Computed values

| Crystal | Symmetry | Case | Method | Remark | Surface energy [J/m2] |
|---|---|---|---|---|---|
| TiRuP | P-62m | (10-10) surface, 21.5 Å film | MACE-MPA-0 (machine-learned potential) | - | 2.1 |
| NaCNS | Pnma | (010) surface, 10.0 Å film | DFT-PBEsol | - | 0.2 |
| ScYCTe(112̄0) surface | P6₃mc | 7.3 Å thin film | DFT-r2SCAN | - | 0.9 |
| IrRu₃(101̄0) surface | P6₃/mmc | 9.3 Å thin film | DFT-r2SCAN | - | 3.2 |
| Rb5H3Cl2 | C2/m | (010) surface, 8.7 Å film | DFT-HSE06 | doubtful: the cells may differ in a second way, such as a distortion that only some of them made, so their differences needn't come from the stated change | 0.2 |
| IrTi₂Ge₂(101) surface | P4/mnc | 9.6 Å thin film | DFT-r2SCAN | - | 1.3 |
| CoFeLaB₂(100) surface | I4̄m2 | 5.4 Å thin film | vdW-DF-C09 | doubtful: it includes the strain energy of another functional's geometry | 2.8 |
| VNb₂ZrN₄(100) surface | Imm2 | 7.4 Å thin film | MACE-MPA-0 (machine-learned potential) | - | 1.8 |